formula	space group	functional	E_f [eV/atom]
HfTe7S8O32	P1	HSE06	-1.14
Pt4Te3I4	P-1	r²SCAN+rVV10	-0.25
Nd3GdAl4O12	Pm	r2SCAN	-3.59
BiInTe	Pnma	HSE06	-0.31
Ga7Re(BF4)8	P1	r2SCAN	-2.50
Sc4CoZn3	P4/mmm	r2SCAN	-0.39
CrSiTe3	R-3	r²SCAN+rVV10	-0.32
HgAu2SiSe2S2	C2	r2SCAN	-0.28